First-principles data

Ni2Si in Pnma, (101) surface, outer planes as cut: Ni/Si/Si/Ni at depths of 0.0/0.3/1.1/1.3 Å, axes: 5.0 × 3.7 × 7.0 Å; r²SCAN+rVV10//rev-vdW-DF2 (remark: not checked against measurements); surface energy (at mid-range chemical potentials) 2.51 J/m^2
amorphous Al2O3 with 7.2 OH per 100 Å² of surface, MoO2Cl2 adsorbed on a full inhibitor layer of hexafluoroacetylacetone (enol) (bound by Hhfac + OH* → C5HO2F6* + H2O; 2.7 per nm²), less one molecule per cell,, 1.11 nm² slab cell, gas phase at 10 Pa; transition-state theory on r²SCAN+rVV10 (remark: not checked against measurements; one patch of a glass that a learned potential made; the slab has a lower form; with estimated vibrations); log10(equilibrium coverage) of the molecularly adsorbed species at 400 °C, as a fraction of sites and with reactions neglected -9.5
a vacancy of N at the 180° domain wall on (10-10) in wurtzite AlN, the zigzag inversion boundary IDB*, at +2% biaxial strain across the polar axis, charge +1, one defect per 93 Å² of wall, wall moving held flat; PBEsol on r²SCAN+rVV10 geometries (remark: not checked against measurements); domain-wall motion barrier without the defect, for the same wall area 2.288 eV
gas-phase dissociation Nb(OEt)5 → Nb(OEt)4 + OEt; B2GP-PLYP-D3(BJ)//ωB97X-D3(BJ) (remark: not checked against measurements; a structure keeps a stray imaginary mode); ΔE_diss(0 K) 4.04 eV
otherwise H-terminated Si(001)-2×1, band of the scissor of NH2 bonded to Ge (one mode per cell) at the reacting site after the step NH3(g) → NH2* + H* (at the two atoms of one dimer (bare Ge and bare Ge)), 2.4 nm² per periodic cell; rev-vdW-DF2 (remark: the product may have lower forms); harmonic vibrational frequency 1505 cm^-1
gaseous 4-NCC6H4NH2, name: 4-aminobenzonitrile; B2GP-PLYP-D3(BJ)//ωB97X-D3(BJ) (remark: not checked against measurements; more diffuse functions might bind the anion more; the ion is at best metastable); VDE (anion) 0.03 eV
zincblende gallium arsenide in F-43m, No. 216, Ga vacancy, defects of charge -3 at 1×10²⁰ cm⁻³, 300 K, single-mode relaxation time approximation, no scattering by free electrons or holes; PBEsol (partly with r²SCAN force constants) + T-matrix and Boltzmann transport (remark: the same calculation in r2SCAN missed its lab check on dopants that give free carriers; the defect's scattering is probably a little low; the change in the bonds probably reaches beyond the atoms calculated; from a small supercell, whose images affect the defect strongly; a lower structure may have been missed; this charge state may not be the stable one); frequency below which phonons contribute 50% of κ_L 1.0 THz; phonon mean free path (MFP) at which cumulative κ reaches 50% of the total 270 nm
non-crystalline SiOCN with 11 atom % H (represented by Si40O40N18C10H14), reaction Si-C + H2O → Si-OH + H-C of one molecule with one Si-C bond, at one 1.98 Å bond picked for a low transition state and for a low product, with the attacked Si bonded to 2 O, 1 N and 1 C, and the leaving C to 2 H and 2 Si at angles of 97°, 109° and 140° to the bond; PBE0-D3(BJ) on r²SCAN+rVV10 geometries (remark: barely checked against measurements; the glass is a bond-switching model; probably about 0.2 eV too low, to judge by coupled cluster on molecules); transition-state energy relative to the gas-phase molecule and pristine glass 0.41 eV; barrier to reaction from the molecule's energetically most favourable state beside the bond 1.04 eV
tetragonal P42/nmc HfO2 co-doped with Sc on 12.5% of cation sites and F on 6.25% of anion sites, zero external stress, random alloy modelled by one Hf28Sc4O60F4 SQS; GGA-PBEsol (remark: the same calculation in r2SCAN+rVV10 missed its lab check; the tetragonal cell is distorted, and is tetragonal only on average); direction-averaged clamped-strain static permittivity 26.9; smallest principal value of ε_r^S (static) 20.1; median principal value of the static relative permittivity tensor, constant strain 28.6; maximum principal static dielectric constant, strain-clamped 32.0
clean (111) facet of Cu, reaction Mo(MeCp)(CO)2(NO) → Mo(MeCp)(CO)(NO)* + CO* (Mo(MeCp)(CO)2(NO) = dicarbonyl(methylcyclopentadienyl)(nitrosyl)molybdenum), in-plane cell area 0.88 nm²; rev-vdW-DF2//r²SCAN+rVV10 (remark: r2SCAN+rVV10 missed its lab check on barriers; a lower path may exist; the saddle may be that of another motion); activation barrier from the adsorbed state 0.48 eV; energy of the transition state with respect to the separated reactants -0.26 eV
conversion of hexafluoroacetylacetonate and N2H4 to hexafluoroacetylacetone (enol) and NH2NH on rhodium (111) (all species adsorbed), Hhfac: hexafluoroacetylacetone (enol), hfac: hexafluoroacetylacetonate; harmonic transition-state theory on r²SCAN+rVV10//rev-vdW-DF2 (remark: the same calculation in rev-vdW-DF2 missed its lab check on barriers; the saddle has no imaginary mode on a rigid slab; a lower minimum lies just before the saddle; the slab's lower magnetic state isn't used); log10 of the forward reaction rate per site in s⁻¹ at unit coverages and 200 °C 13.0; log10 of the forward reaction rate per site in s⁻¹ at unit coverages and 300 °C 12.7; log10 of the forward reaction rate per site in s⁻¹ at unit coverages and 400 °C 12.5
α-cristobalite SiO2(101) with 4.9 F per nm², band of the Si-F stretch of F bonded to Si (mixed with the motion of the slab's own bonds; 8 modes per cell), 1.6 nm² per periodic cell; r²SCAN+rVV10 (remark: not checked against measurements); IR intensity per cell with the field normal to the surface 580 km/mol
Ti–O bond cleavage in Ti(OH)2F-OTi(OH)3 (a cluster model of TiO2) by HCl in aqueous solution, explicit solvation by 3 extra waters, 1 molar etchant in preassociated form, bond from metal to entering group formed first; r²SCAN-D4/SMD//B3LYP-D4 (remark: this method missed its lab check; includes the metal's uptake of water; the metal may hold too few waters; forms with a further bridge, which can be much lower, were left out); Gibbs energy ΔG of the post-reactive complex relative to the reactants at infinite separation (25 °C) 11.3 kJ/mol
Ge(110) with adsorbed H covering the rest of the surface, band of the rock of GeH3 bonded to Ge (2 modes per cell) at the reacting site after the step GeH4(g) → GeH3* + H* (at two bonded surface atoms (bare Ge and bare Ge)), 1.4 nm² per periodic cell; r²SCAN+rVV10 (remark: the product may have lower forms); mean harmonic wavenumber weighted by IR intensity 455 cm^-1; harmonic vibrational frequency upon H-to-D isotopic substitution 334 cm^-1
H_O (one H on an O site) in amorphous In-Ga-Zn oxide with In:Ga:Zn = 5:1:6, defect charge -1, H bridging Zn and In at 1.54 and 2.03 Å respectively, H to nearest O 2.34 Å; r²SCAN (remark: a learned potential made the glass; this method's wavenumbers just missed their lab check); ω_max of H (harmonic) 1904 cm^-1; Q_B(H) -0.40 e
amorphous Si3N4 with 4.3 NH2 and 4.3 NH per 100 Å² of surface, reaction NH2* + AcOH → OAc* + NH3 (AcOH = acetic acid), in-plane cell area 1.16 nm²; rev-vdW-DF2//r²SCAN+rVV10 (remark: r2SCAN+rVV10 missed its lab check on barriers; an unconfirmed saddle; its edge-sharing tetrahedra may be unusually reactive; one patch of a glass that a learned potential made; the slab has a lower form); activation barrier from the adsorbed state 0.81 eV; energy of the transition state with respect to the separated reactants -0.13 eV
the reaction Mo(NH2)(OH)* → MoO(NH2)* + H* on Mo/N-terminated β-Mo2N(001); RPBE//rev-vdW-DF2 (remark: this method puts whole depositions too far uphill; the program warned about an electronic state); energy change of the surface reaction, each species adsorbed on its own -0.70 eV
the gas-phase ion-pair formation e⁻ + ZnMe(OtBu) → ZnMe⁻ + OtBu⁺ (rearranged) + e⁻; PBE0-D3(BJ)//ωB97X-D3(BJ) (remark: not checked against measurements); E_th (thermochemical, 0 K) 8.80 eV
wurtzite GaN doped with 6.25% B on the cation sites, fully relaxed, one Ga45B3N48 SQS, lowest unconstrained polarization switching pathway found for 48 f.u.; DFT-LDA (remark: not checked against measurements); ferroelectric switching barrier 120.9 meV per formula unit
*Ti(NH)I + *H → *Ti(NH) + *HI on the mixed N/Ti-terminated TiN(100) surface; rev-vdW-DF2 (remark: this method puts whole depositions too far uphill); energy change of the surface reaction, each species adsorbed on its own 2.52 eV
a Si dangling bond (backed by three N) with added Cl near the interface of SiO2 on Si3N4, 6.8 Å into the amorphous Si3N4 from interface 1; HSE (remark: one site in one model); total spin magnetic moment (q = 0) 0.00 μ_B; length of the shortest bond formed by the Cl atom, with Si, charge state 0 2.083 Å; q_IAO(Cl), charge state 0 -0.26 e
glassy InGaZnO4, In atom (bonded to 5 O; to 6 O without the defect; 2.64 Å from the defect) at an O vacancy holding two H (charge +2; as one H on metal and a hydroxyl; the missing O was bonded to 2 In and 1 Zn; nearest metals In at 2.0 Å, In at 2.3 Å, Zn at 2.7 Å, Ga at 3.4 Å and Ga at 3.6 Å); HSE06 on r²SCAN geometries (remark: such values missed their lab check, which had only other elements; a learned potential made the glass; the structure isn't a minimum in HSE06); ¹¹⁵In nuclear quadrupole coupling constant (C_Q) 342 MHz
reaction of Al(OH)2(H2O)–NHAl(OH)2(H2O) (model compound for AlN) with HF and the H3O⁺ ion that cleaves the Al–N linkage in water, explicit solvation by 3 extra waters, 1 molar etchant in preassociated form, bond from metal to entering group formed first; ωB97M-V/SMD//B3LYP-D4 (remark: this method missed its lab check; the change with temperature is unreliable; the metal has fewer neighbors than in many solids, so may react far more easily than its film; the metal may hold too few waters; ωB97M-V's barriers on metals are below measured ones; forms with a further bridge, which can be much lower, were left out); Gibbs free energy barrier at 80 °C (largest rise from the reactants or any preceding minimum) 77.6 kJ/mol; log10 k (Eyring, per bond, k in s⁻¹, 80 °C, 1 M preassociated etchant) 1.4
Ti(OiPr)4 adsorbed on fluorinated wurtzite ZnO(10-10), with 11.9 F per nm², coverage 0.50 × 10¹⁴ cm⁻², molecular state; r²SCAN+rVV10 (remark: the surface is metastable, as it has a lower form; a bond of the surface opens); substrate deformation energy E_def,sub 1.54 eV; ΔE_def of the adsorbate 0.62 eV; interaction energy of the strained adsorbate and surface in the distortion/interaction analysis -4.58 eV; change in nonlocal dispersion energy on adsorption -0.82 eV
layered hexagonal (held flat) Al0.67Sc0.33N with Ga on 16.7% of the cation sites, clamped to the wurtzite phase's (0001) plane at 0% biaxial strain, one quasi-random Al24Sc16Ga8N48 cell; GGA-PBEsol (remark: not checked against measurements); a-axis lattice constant 3.273 Å; unit-cell dimension along the c axis 4.553 Å
CaF2 in Fm-3m, Na on Ca's site, in its lowest form at each charge; HSE (remark: the supercell may bias an open shell's anisotropy; not checked against measurements); (0/-1) charge transition level above the VBM at -1.5% hydrostatic volume change 1.213 eV; (0/-1) charge transition level above the VBM at +1.5% hydrostatic volume change 1.205 eV; E_v-referenced 0/-1 charge-state transition energy at -2% biaxial strain in the (001) plane, most favourable orientation 1.208 eV; E_v-referenced 0/-1 charge-state transition energy at +2% biaxial strain in the (001) plane, most favourable orientation 1.178 eV; thermodynamic transition level (0/-1) relative to the valence band maximum, uniaxial stress along [110] giving -1% strain, energetically preferred orientation 1.209 eV; thermodynamic transition level (0/-1) relative to the valence band maximum, uniaxial stress along [110] giving +1% strain, energetically preferred orientation 1.205 eV
surface reaction cyclo[C(CH2CH3)(SiH)CHCHCHCH](ads) → EtCp(ads) + SiH(ads) on CoSi2(111) with Si termination; harmonic transition-state theory on RPBE//rev-vdW-DF2 (remark: the barrier may be too low, as DFT didn't follow the whole path); log₁₀ of the forward rate constant k_f (s⁻¹) at 200 °C 4.0; log₁₀ of the forward rate constant k_f (s⁻¹) at 300 °C 5.4; log₁₀ of the forward rate constant k_f (s⁻¹) at 400 °C 6.4; log₁₀(k_−1/s⁻¹), reverse step, per site with θ = 1 for each reacting adsorbate, T = 300 °C 4.9
elementary step CH3C(O)2CHC(C)O* + * → CH3C(O)2CC(C)O* + H* on Mo(110); rev-vdW-DF2 (remark: not checked against measurements); energy change of the surface reaction, each species adsorbed on its own 0.26 eV
the gas-phase dissociation CoCl2(NH2)⁺ → CoCl2⁺ + NH2; ωB97M-V//ωB97X-D3(BJ) (remark: not checked against measurements); 0 K dissociation energy 2.27 eV
the gas-phase dissociative electron attachment e⁻ + MnO3Cl → MnO3⁻ + Cl; B2GP-PLYP-D3(BJ)//ωB97X-D3(BJ) (remark: not checked against measurements; the double hybrid and the other functionals disagree); E_th (thermochemical, 0 K) 1.00 eV
noncentrosymmetric orthorhombic Pca2₁ polymorph of HfO2, (011)-oriented film, -1% biaxial strain; GGA-PBEsol (remark: not checked against measurements); a-axis lattice constant 5.176 Å; b-axis length 5.019 Å; unit-cell dimension along the c axis 5.036 Å
rutile titanium dioxide, potassium in an interstitial position; DD-RSH-CAM (remark: a lower state may be missing; this method missed its lab check on levels); zero-phonon line energy E_ZPL for capture of a hole by the defect with charge 0 3.39 eV; relaxation energy for hole capture in charge state 0 1.00 eV; average phonon energy ⟨ħω⟩ for hole trapping at a defect of charge 0 80 meV; lower-bound Huang-Rhys factor for capture of a hole by the defect with charge 0 12.5; crossing-point barrier for nonradiative multiphonon hole capture by the center in charge state 0 1.41 eV; luminescence band maximum for radiative capture of a hole by the defect with charge 0 2.38 eV